monoclinic ZrO2, complex formed by Zr-site Ga and Zr-site Ge, charge 0, spin 1/2, about C1 symmetry, nucleus: Zr with 7 O at 2.04 to 2.37 Å, 4.83 Å from the atom with the most spin by DFT-HSE06 (remark: a lower, rearranged state exists; the isotropic part lacks core polarization) → axial hyperfine parameter b of ⁹¹Zr (defined by A∥ = a + 2b) -0.20 MHz
cubic Pd in Fm-3m, substitutional Ir on the Pd site at the 1/2⟨110⟩ edge dislocation, b = 1/2⟨110⟩, line direction ⟨112⟩, slip plane (111), defect spacing of 9.5 Å along the line by RPBE on PBEsol geometries (remark: the same calculation in r2SCAN missed its lab check in other metals; only the best place tried, as it's hardly bound or is repelled) → Eb to the dislocation, positive if attractive 0.05 eV